First-principles data

When a polar o-phase (Pca21) HfO2 (010) film with 2 layers of metal ions and vacuum on both sides (polar axis c, with 2 H2O taken up on each face per 26 Å² cell) is calculated with r²SCAN on r²SCAN+rVV10 geometries (remark: the same calculation in r2SCAN+rVV10 missed its lab check), the surface energy σ (mean of both faces, relative to the crystal and free H2O at 0 K) is -0.13 J/m2 and the adsorption energy per H2O relative to the bare film (negative if favorable) is -1.715 eV. When a t-ZrO2 (110) slab in vacuum (P42/nmc, 7 cation layers) (indexed on a 3.6 × 3.6 × 5.2 Å cell, bare) is calculated with one-shot HSE06 on r²SCAN+rVV10 orbitals and geometries (remark: not checked against measurements; it may have no barrier to the lower form; only metastable), the surface energy σ (mean of both faces) is 1.73 J/m2 and the ΔE vs. bulk monoclinic (P21/c) is 505.3 meV per cation. We ran r²SCAN+rVV10 on a t-Hf0.5Zr0.5O2 (112) slab in vacuum (P42/nmc, 8 cation layers) (indexed on a 3.6 × 3.6 × 5.2 Å cell, Hf and Zr in alternate planes, with 1 HF taken up on each face per 37 Å² cell) (remark: not checked against measurements; it may have no barrier to the lower form; only metastable) and found that its surface energy σ (mean of both faces, relative to the crystal and free HF at 0 K) is 0.68 J/m2, its excess energy over the bulk monoclinic (P21/c) polymorph and free HF molecules at 0 K is 288.5 meV per cation and its excess energy over the most stable geometry identified for the same slab is 20 meV per cation. We ran optB88-vdW//rev-vdW-DF2 on a (100)-oriented surface of pentamolybdenum trisilicide (Mo5Si3) (I4/mcm, No. 140) (outer planes as cut: Mo2Si2/Mo2/Si2/Mo2 at depths of 0.0/0.7/1.6/2.2 Å, axes: 9.7 × 9.7 × 4.9 Å) (remark: not checked against measurements) and found that its surface energy σ (at mid-range chemical potentials) is 2.96 J/m2.